orthorhombic In3PAsSb in Imm2, (010) face, 8.9 Å film
functional: PBE+D3(BJ)
remark: doubtful: it includes the strain energy of another functional's geometry
surface energy σ: 0.61 J/m^2